| compound | case | theory | remark | lower limit of the base-10 logarithm of the rate of uptake on TiN(100) relative to that on SiO₂ at 150 °C | lower limit of the base-10 logarithm of the rate of uptake on TiN(100) relative to that on SiO₂ at 250 °C | upper estimate of the log10 relative uptake rate, TiN (100) versus SiO₂, at 150 °C | upper estimate of the log10 relative uptake rate, TiN (100) versus SiO₂, at 250 °C |
|---|---|---|---|---|---|---|---|
| bare TiN(100) vs. amorphous SiO₂ (4.1 OH nm⁻²) | initial uptake of (benzene)(1,3-cyclohexadiene)ruthenium after the inhibitor (dimethylamino)trimethylsilane (100 Pa; a full layer wherever it stays), precursor pressure of 10 Pa | transition-state theory on optB88-vdW//r2SCAN+rVV10 (no better than guessing on published processes) | r2SCAN+rVV10 missed its lab check on sticking probabilities; first steps on ideal surfaces, not a film's selectivity; one patch of a glass that a learned potential made; the limits are for a further step that takes 1 s or no time; the slab has a lower form; this approach missed its lab check on selectivity; uptake on SiO2 is rough; uptake on TiN(100) may be too high | 36.6 | 30.7 | 45.8 | 40.0 |